DFT results

According to r2SCAN+D4, AlGaBr4 (space group #52) has a computed band gap of 4.22 eV. According to r2SCAN, ZnBaSb2 (space group #139) has a volume of 30.3 Å³ per atom.